## Ga2 Mn2 Se5 (space group No. 164), 2D sheet, number of layers: 2
optB86b-vdW results
remark: not the ground state
density of states N(E) averaged over approximately E_F ± 0.2 eV: 0.256 states/eV per atom
largest atomic spin magnetic moment: 4.160 μB

## Co2 Cr1 Ir1 (001) (space group No. 63), 8.0 Å thin film
DFT (r2SCAN) results
remark: doubtful
density of states N(E) averaged over approximately E_F ± 0.2 eV: 0.986 states/eV per atom
electron spin polarization in an energy window around E_F: -42.43 %
largest atomic spin magnetic moment: 2.926 μB

## Cu1 Pd8 Si2 (001) (space group No. 71), 11.4 Å thin film
TASK results
density of states N(E) averaged over approximately E_F ± 0.2 eV: 0.333 states/eV per atom

## Cu2 Hf3 Pt1 Zn3 (space group No. 189)
DFT (r2SCAN) results
density of states N(E) averaged over approximately E_F ± 0.2 eV: 0.678 states/eV per atom

## Au1 Ge1 La2 (space group No. 225)
WC results
density of states N(E) averaged over approximately E_F ± 0.2 eV: 1.191 states/eV per atom
average band velocity magnitude at E_F: 2.269 10⁵ m/s

## Ag2 Pt3 (001) (space group No. 139), 10.1 Å thin film
DFT (r2SCAN) results
density of states N(E) averaged over approximately E_F ± 0.2 eV: 1.136 states/eV per atom

## Br1 O1 Pu1 (100) (space group No. 129), 8.1 Å thin film
DFT (r2SCAN) results
remark: doubtful
density of states N(E) averaged over approximately E_F ± 0.2 eV: 1.121 states/eV per atom
electron spin polarization in an energy window around E_F: 100 %

## B1 Ir1 (11-20) (space group No. 187), 13.6 Å thin film
DFT-PBEsol results
density of states N(E) averaged over approximately E_F ± 0.2 eV: 0.439 states/eV per atom

## As2 Au1 La1 Zn1 (space group No. 156)
DFT-PBEsol results
density of states N(E) averaged over approximately E_F ± 0.2 eV: 0.065 states/eV per atom

## ordered Ga2S1.5Te1.5 (space group No. 8)
DFT (LDA) results
density of states N(E) averaged over approximately E_F ± 0.2 eV: 0.194 states/eV per atom

## B2 W1 (10-11) (space group No. 166), 12.3 Å thin film
hybrid DFT (HSE06) results
density of states N(E) averaged over approximately E_F ± 0.2 eV: 0.236 states/eV per atom

## Ag8 Ni1 (space group No. 139)
hybrid DFT (HSE06) results
density of states N(E) averaged over approximately E_F ± 0.2 eV: 0.247 states/eV per atom

## Au2 Mg1 Y1 (space group No. 123)
DFT (r2SCAN) results
remark: doubtful
density of states N(E) averaged over approximately E_F ± 0.2 eV: 0.477 states/eV per atom
average band velocity magnitude at E_F: 6.961 10⁵ m/s

## Al1 Sc2 Y1 (space group No. 99)
DFT (LDA) results
density of states N(E) averaged over approximately E_F ± 0.2 eV: 1.246 states/eV per atom
average band velocity magnitude at E_F: 1.969 10⁵ m/s

## Au6GeBi2 (space group P-3m1)
hybrid DFT (HSE06) results
density of states N(E) averaged over approximately E_F ± 0.2 eV: 0.249 states/eV per atom

## Cu1 Mo1 Zr2 (110) (space group No. 123), 4.7 Å thin film
MGGAC results
density of states N(E) averaged over approximately E_F ± 0.2 eV: 0.811 states/eV per atom